Calculated properties

We ran HSE06+D3(BJ) on a sheet of VSe5 [Cmcm] (2 layers) and found that its spin polarisation near the Fermi level is 18.95 % and its largest spin moment on one atom is 1.392 μB.
We ran optB86b-vdW on germanium on the silicon site (GeSi) (site 2 of 3) in Fe11Si5 [No. 221] (1 in every 10 substituted) (remark: doubtful: the average over energy may be far from the value at the Fermi level itself, and can even change the other way) and found that its spin polarisation near the Fermi level is 37.15 %.
When a (100) slab of Fe2ZnAl [No. 119] (3.6 Å thick) is calculated with HSE06 (remark: doubtful), the spin polarisation near the Fermi level is -25.44 %.
When a (10-10) slab of ErAuSn [No. 186] (4.0 Å thick) is calculated with r²SCAN, the spin polarisation near the Fermi level is -45.15 % and the largest spin moment on one atom is 2.713 μB.
When Ba3Fe2O8 [No. 166] is calculated with r²SCAN, the spin polarisation near the Fermi level is 99.37 % and the largest spin moment on one atom is 2.380 μB.
We ran r²SCAN+rVV10 on a (11-20) slab of Co4NiCu2 [No. 160] (4.9 Å thick) (remark: doubtful) and found that its spin polarisation near the Fermi level is -51.71 %.
When vanadium on the titanium site in HfTiSe3Te [No. 11] (1 in every 4 substituted) is calculated with r²SCAN+D3(BJ), the spin polarisation near the Fermi level is 38.78 %, the net spin moment of the cell is 1.684 μB and the largest spin moment on one atom is 1.728 μB.
We ran PBEsol on a neutral La vacancy in LaNi4Au [P-6m2] (36-atom cell) and found that its spin polarisation near the Fermi level is -31.21 %, its net spin moment of the cell is 7.036 μB and its largest spin moment on one atom is 0.398 μB.
We ran PBEsol on mercury on the gold site (HgAu) in Pd2NiAu [No. 123] (1 in every 8 substituted) (remark: doubtful: the average over energy may be far from the value at the Fermi level itself, and can even change the other way) and found that its spin polarisation near the Fermi level is -49.07 %.
When gallium on the silicon site (GaSi) (site 1 of 3) in TiCo6Si6 [No. 162] (1 in every 18 substituted) is calculated with HSE06 (remark: doubtful: the cells may be in different spin or electronic states, so their differences needn't come from the stated change), the spin polarisation near the Fermi level is -2.40 % and the net spin moment of the cell is 3.784 μB.
When Ru2CoNi2Al5 [No. 123] is calculated with PBEsol, the spin polarisation near the Fermi level is 6.03 %, the shear modulus (Hill average) is 105.7 GPa, the Young's modulus (Hill average) is 267.9 GPa, the elastic constant C11 is 285.1 GPa, the elastic constant C12 is 152.5 GPa and the elastic constant C13 is 129.0 GPa.
When As substituting for O (site 2 of 3) in Ruddlesden–Popper Sr3V2O7 [I4/mmm] (1 in 28) is calculated with r²SCAN+D3(BJ), the spin polarisation near the Fermi level is 87.87 %, the net spin moment of the cell is 6.977 μB and the largest spin moment on one atom is 1.023 μB.